Ba2CoAuN in P4/mmm (at 4.5 GPa) was studied in GGA-PBEsol, where its density of states within about 0.2 eV of the Fermi energy equals 0.426 states/eV per atom.